Simulation summary

DFT (PBEsol) run on Cd3Se2Te [P-3m1] finished: mean density of states in a window of roughly ±0.2 eV centred on EF = 0.271 states/eV per atom